DFT results

Formula	Symmetry	Method	D(E) averaged from about 0.2 eV below to about 0.2 eV above E_F [states/eV per atom]	Spin polarisation of the electronic states near the Fermi level [%]	Maximum local spin moment [μB]
monoclinic Fe4Ni3Pt	C2, no. 5	r2SCAN	0.742	-65.16	2.995